Simulation summary

| Compound | System | Theory | Remark | Result |
|---|---|---|---|---|
| pair of neutral V and Ga atoms in vacuum | lowest electronic state found, unrestricted calculation | scalar-relativistic MP2 | less sure, as one determinant describes the pair poorly; unlike r2SCAN's | net number of unpaired spins (1.5 Å apart) 0.00 |
| an isolated pair of neutral Ar and Ba atoms | lowest electronic state found, spin-unrestricted | scalar-relativistic r2SCAN | - | net number of unpaired spins (0.8 Å apart) 0.00; net number of unpaired spins (0.9 Å apart) 0.00; net number of unpaired spins (1 Å apart) 2; net number of unpaired spins (1.1 Å apart) 4; net number of unpaired spins (1.2 Å apart) 4; net number of unpaired spins (1.4 Å apart) 2 |
| pair of neutral Br and Hg atoms in vacuum | lowest electronic state found, unrestricted calculation | scalar-relativistic r2SCAN | - | net number of unpaired spins (0.8 Å apart) 1; net number of unpaired spins (0.9 Å apart) 1; net number of unpaired spins (1 Å apart) 1; net number of unpaired spins (1.1 Å apart) 1; net number of unpaired spins (1.2 Å apart) 1; net number of unpaired spins (1.3 Å apart) 1 |
| pair of neutral Ca and Y atoms in vacuum | lowest electronic state found, unrestricted calculation | scalar-relativistic r2SCAN | - | net number of unpaired spins (2 Å apart) 3; net number of unpaired spins (2.2 Å apart) 3; net number of unpaired spins (2.4 Å apart) 3 |
| pair of neutral Be and La atoms in vacuum | lowest electronic state found, unrestricted calculation | scalar-relativistic r2SCAN | - | net number of unpaired spins (1.6 Å apart) 1; net number of unpaired spins (2.4 Å apart) 3 |
| pair of neutral Ni and Ag atoms in vacuum | lowest electronic state found, unrestricted calculation | scalar-relativistic ωB97M-V | unlike r2SCAN's | net number of unpaired spins (0.4 Å apart) 1 |
| pair of neutral Be and Ru atoms in vacuum | lowest electronic state found, unrestricted calculation | scalar-relativistic MP2 | unlike r2SCAN's | net number of unpaired spins (1.1 Å apart) 0.00 |
| pair of neutral Zr and Ru atoms in vacuum | lowest electronic state found, unrestricted calculation | scalar-relativistic r2SCAN | spin-contaminated, so the true ground state's may differ | net number of unpaired spins (0.4 Å apart) 2; net number of unpaired spins (0.8 Å apart) 0.00; net number of unpaired spins (1.3 Å apart) 0.00; net number of unpaired spins (1.4 Å apart) 0.00; net number of unpaired spins (1.5 Å apart) 0.00; net number of unpaired spins (1.6 Å apart) 0.00 |